Calculated properties

Formula & Symmetry & Method & Remark & Highest zone-center phonon frequency [cm-1] \\
\hline
CoCu2Al3 & P3m1 & EAM (force field) & doubtful: it relaxed to a cell whose proportions differ from the given one's by over 8%; without LO-TO splitting & 302 \\
SbAt3 & R-3 & r2SCAN+D3(BJ) & without LO-TO splitting & 149 \\
TaNb$_2$Mo$_3$ & P4/mmm, #123 & PBEsol & without LO-TO splitting & 256 \\
Fe$_2$Co$_2$Ni & R3m, #160 & EAM (force field) & without LO-TO splitting & 288 \\
CoCu$_5$Al$_4$ & C2/m, #12 & EAM (force field) & without LO-TO splitting & 309 \\
FePd$_2$Ni$_5$ & I4/mmm, #139 & EAM (force field) & without LO-TO splitting & 287 \\
SrH$_2$PbO$_2$Br$_2$ & Cm, #8 & MACE-MPA-0 (machine-learned potential) & without LO-TO splitting & 3672 \\
Ba$_2$NiP & R3m, #160 & PBEsol & without LO-TO splitting & 249 \\
ordered Cd$_{0.2}$Hg$_{0.2}$Zn$_{0.6}$Se & Imm2, #44 & SevenNet-l3i5 (machine-learned potential) & without LO-TO splitting & 203 \\
Co$_6$GaAl$_5$ & Cmmm, #65 & PBEsol & without LO-TO splitting & 407 \\
Ba2MgAu6Al & R-3m & PET-OMat-S (machine-learned potential) & without LO-TO splitting & 343 \\
Sc$_2$ZrN$_2$ & R$\bar{3}$m, #166 & PET-OMat-S (machine-learned potential) & without LO-TO splitting & 495 \\
NaAsS$_2$ & C2/c, #15 & MACE-MPA-0 (machine-learned potential) & without LO-TO splitting & 323 \\
Ba2PtPdGa6 & R-3m & PBEsol & without LO-TO splitting & 288 \\
HfPd$_4$Al$_3$ & R$\bar{3}$m, #166 & PBEsol & without LO-TO splitting & 294 \\
Ta$_2$NbMo$_3$ & P4/mmm, #123 & PBEsol & without LO-TO splitting & 255 \\
Ca4BiTe2Br & I4/mmm & PET-OMAD-S (machine-learned potential) & without LO-TO splitting & 183 \\
Ta4NbW & P4/mmm & PBEsol & without LO-TO splitting & 201 \\
ordered W$_{0.6}$Mo$_{0.4}$S$_2$ & Cm, #8 & PET-OMAD-S+D3(BJ) (machine-learned potential) & without LO-TO splitting & 450 \\
Zr$_2$VTe$_6$ & C2/m, #12 & rVV10 & without LO-TO splitting & 211 \\
AgIBr$_2$ & C2/m, #12 & PBEsol & without LO-TO splitting & 167 \\
FeCo$_3$Ni$_2$ & C2/m, #12 & PET-OMat-S (machine-learned potential) & without LO-TO splitting & 275 \\
La$_2$Rh$_2$Au & P4/mbm, #127 & SevenNet-l3i5 (machine-learned potential) & without LO-TO splitting & 145 \\
Pd$_3$Zn$_2$O$_8$ & C2/m, #12 & MACE-MPA-0 (machine-learned potential) & without LO-TO splitting & 593 \\
Th$_2$Pd$_2$In & P4/mbm, #127 & PET-MAD-S 1.6 (machine-learned potential) & without LO-TO splitting & 154 \\
Ta$_2$W$_3$Mo$_4$ & P$\bar{3}$m1, #164 & EAM (force field) & without LO-TO splitting & 246 \\
TiTaWAl & F$\bar{4}$3m, #216 & PBEsol & without LO-TO splitting & 324 \\
BaZnGa & Pnma, #62 & PBEsol & without LO-TO splitting & 159 \\
Ti$_3$Cu$_2$Al$_4$ & C2/m, #12 & PBEsol & without LO-TO splitting & 422 \\
ScZrTi$_2$P$_2$ & I4mm, #107 & PBEsol & without LO-TO splitting & 362 \\
Cu$_2$SnCl$_6$ & R3, #146 & SevenNet-l3i5+D3(BJ) (machine-learned potential) & without LO-TO splitting & 295 \\
MnPt$_7$Ge$_2$ & I4/mmm, #139 & MACE-MPA-0 (machine-learned potential) & without LO-TO splitting & 242 \\